Computed values

optB88-vdW//r2SCAN+rVV10 predicts that the reaction BuPO3H2 → O2P(OH)Bu* + H* (by O-H scission; BuPO3H2 = butylphosphonic acid) on clean cobalt (0001) surface (A = 1.47 nm² per cell) (remark: not checked against measurements) has a reaction energy from the separated reactants to the adsorbed products, with the surface annealed of -2.10 eV. optB88-vdW//rev-vdW-DF2 gives the reaction CH3CH2CH3* → CH3CH2CH2* + H* on Mo(321) (remark: not checked against measurements) a reaction energy relative to isolated adsorbed species, without coadsorbate interactions of -0.83 eV. r2SCAN+rVV10//rev-vdW-DF2 gives NH3* + O* → NH2* + OH* on Ru(0001) predosed to 7.9 O per nm² (in-plane cell area 1.02 nm²) (remark: not checked against measurements) a reaction energy relative to isolated adsorbed species, without coadsorbate interactions of 0.68 eV. r2SCAN+rVV10//rev-vdW-DF2 gives SiCl4(ads) → SiCl3(ads) + Cl(ads) on Si-terminated tetragonal WSi2(112) (remark: not checked against measurements) a reaction energy relative to isolated adsorbed species, without coadsorbate interactions of -1.64 eV. RPBE//rev-vdW-DF2 gives surface decomposition of SiI3OCH(CH3)2* to SiI2OCH(CH3)2* + I* on the Si termination of TiSi2(111) in the C54 phase (remark: not checked against measurements) a reaction energy relative to isolated adsorbed species, without coadsorbate interactions of -0.88 eV. optB88-vdW//rev-vdW-DF2 gives the reaction CCF2* → CCF* + F* on Ir(111) (remark: not checked against measurements) a reaction energy relative to isolated adsorbed species, without coadsorbate interactions of 0.70 eV. ωB97M-V//r2SCAN+rVV10 predicts that the reaction N-H* + BuCHCH2 → N-(BuCHCH2·H)* (BuCHCH2 = 1-hexene) on amorphous Si3N4 surface with 4.3 NH2 nm⁻² and 4.3 NH nm⁻² (A = 1.16 nm² per cell) (remark: not checked against measurements; its edge-sharing tetrahedra may be unusually reactive; one patch of a glass that a learned potential made; the slab has a lower form) has a reaction energy before product desorption, relative to the separated reactants of -1.12 eV. r2SCAN+rVV10//rev-vdW-DF2 gives the reaction cyclo[CCHCHCHCH]* → CHCHCHCHC* on Si-terminated ZrSi2(021) (axes c < a < b) (remark: not checked against measurements) a reaction energy relative to isolated adsorbed species, without coadsorbate interactions of 0.25 eV. r2SCAN+rVV10//rev-vdW-DF2 predicts that the reaction Ru(C6H6)* → Ru(cyclo[CCHCHCHCHCH])* + H* on Ru/Si-terminated CsCl-type RuSi(110) (remark: this method puts whole depositions too far uphill) has a reaction energy relative to isolated adsorbed species, without coadsorbate interactions of 1.43 eV. optB88-vdW//r2SCAN+rVV10 predicts that the reaction HfCp2Cl2 → Hf(C5H5)2Cl* + Cl* (HfCp2Cl2 = dichlorobis(cyclopentadienyl)hafnium) on amorphous HfO2 with 6.7 OH per nm² (1.19 nm² cell) (remark: not checked against measurements; one patch of a glass that a learned potential made) has a reaction energy before product desorption, relative to the separated reactants of -1.39 eV. rev-vdW-DF2 gives the bond-breaking step that turns adsorbed HCO into adsorbed CO plus hydrogen adatom on Ni/Si-terminated NiSi(111) (remark: not checked against measurements) a reaction energy relative to isolated adsorbed species, without coadsorbate interactions of 0.51 eV. rev-vdW-DF2//r2SCAN+rVV10 gives the reaction Si2H6(g) → SiH3* + SiH3* (dissociative adsorption) at the two atoms of one dimer (bare As and bare As) on clean GaAs(001)-c(4×4)β (the dimer is the middle one of its block, 1.28 nm² cell) (remark: not checked against measurements; other bonds change too) an E(product) − E(separated reactants) of 0.55 eV.